formula & space group & case & method & result \\
\hline
copper (Cu) & #225 & substitutional-interstitial Al-H pair (Al on the Cu site), 108-site supercell, 3.14 Å apart, sharing 3 host neighbours, H beside 6 Cu & r²SCAN & excess relaxation volume of the pair over the two separated defects combined 0.0 Å^3; largest shift in position of any host atom 0.05 Å; Bader charge on Al 1.74 e; minimum Al-Cu distance 2.53 Å; distance of the aluminum atom from its nominal lattice position 0.03 Å; Bader charge on H -0.28 e \\
aluminum (Al) & #225 & complex of substitutional Si_Al with off-centre F_Al, 108-site supercell, 4.11 Å apart, on lattice sites 2.82 Å apart, sharing no host neighbours, F beside 3 Al & r²SCAN & excess relaxation volume of the pair over the two separated defects combined -0.3 Å^3; largest shift in position of any host atom 0.17 Å; Bader charge on Si -1.60 e; minimum Si-Al distance 2.74 Å; distance of the silicon atom from its nominal lattice position 0.06 Å; Bader charge on F -1.05 e \\